Task: estimate the r2SCAN on HSE06 geometries result for a pair made of a Ca dopant on a Ga site and a Cl dopant on an O site in β-Ga2O3 (charge +2, spin 1, on the Ga site with 4 O at a mean 1.84 Å and the O site with 3 Ga at a mean 1.91 Å, about C1 symmetry, nucleus: Cl with 2 Ga at 2.36 Å and 1 Ca at 2.60 Å, part of the defect, 3.13 Å from the atom with the most spin) (remark: the isotropic part lacks core polarization; in a test radical the isotropic part was over 25% off the all-electron value).
Answer: isotropic ³⁵Cl hyperfine coupling a 0.09 MHz and axial ³⁵Cl hyperfine coupling b (A∥ = a + 2b) 0.75 MHz

Task: estimate the HSE06 result for Cl on C's site next to vanadium (V, which isn't a vacancy) on Si's site in 4H-SiC (P63mc) (4H polytype, charge -1, spin 3/2, on the hexagonal site of C and the hexagonal site of Si, about Cs symmetry, nucleus: Cl with 2 Si at 2.19 to 2.20 Å and 1 V at 2.34 Å, part of the defect, 2.34 Å from the atom with the most spin) (remark: the isotropic part lacks core polarization; in a test radical the isotropic part was over 25% off the all-electron value).
Answer: isotropic ³⁵Cl hyperfine coupling a 6.57 MHz and axial ³⁵Cl hyperfine coupling b (A∥ = a + 2b) 0.55 MHz

Task: estimate the PBEsol on HSE06 geometries result for a pair made of a Cl dopant on an O site and a Ga dopant on an Al site in α-Al2O3 (R-3c) (charge +2, spin 1/2, about C1 symmetry, nucleus: Cl with 3 Al at 2.14 to 2.27 Å and 1 Ga at 2.33 Å, part of the defect, 2.76 Å from the atom with the most spin) (remark: the isotropic part lacks core polarization; in a test radical the isotropic part was over 25% off the all-electron value).
Answer: isotropic ³⁵Cl hyperfine coupling a -0.25 MHz and axial ³⁵Cl hyperfine coupling b (A∥ = a + 2b) 2.31 MHz

Task: estimate the DD-PBE0 on HSE06 geometries result for a pair made of a C dopant on an O site and a Cl dopant on an O site in monoclinic ZrO2 (P21/c) (charge -2, spin 1/2, on the O site with 4 Zr at a mean 2.21 Å and the O site with 3 Zr at a mean 2.09 Å, about C1 symmetry, nucleus: Cl with 3 Zr at 2.41 to 2.64 Å, 2 O at 2.63 to 2.69 Å and 1 C at 2.72 Å, part of the defect, 2.41 Å from the atom with the most spin) (remark: the isotropic part lacks core polarization).
Answer: isotropic ³⁵Cl hyperfine coupling a -2.72 MHz and axial ³⁵Cl hyperfine coupling b (A∥ = a + 2b) -0.40 MHz